chalcopyrite As2BeSn (No. 122), H interstitial by the study of a defect (r2SCAN, against HSE06's band edges) -> defect's formation energy in mid-gap, under the growth that favours it 1.97 eV
Ir2P2Ra (No. 154) by DFT (r2SCAN) -> volume 20.3 Å³ per atom
Cs3Ga2Mo3Te7 (No. 12) by r2SCAN+rVV10 -> magnetic moment 0.00 μB per atom
CuFSSr (No. 129) by HSEsol -> formation energy -2.29 eV per atom
Bi2Ca2O7 (No. 15), (1 1 -1)-oriented surface by DFT (r2SCAN) -> surface energy 1.05 J/m²
Al2S2Te (No. 109) by r2SCAN+rVV10 -> volume 25.2 Å³ per atom
CaLi2Mo6Se8 (No. 1), (1 0 -1)-oriented surface by DFT (r2SCAN) -> surface energy 0.50 J/m²
AsB2P (No. 122) by G0W0 with spin-orbit coupling -> calculated band gap 2.01 eV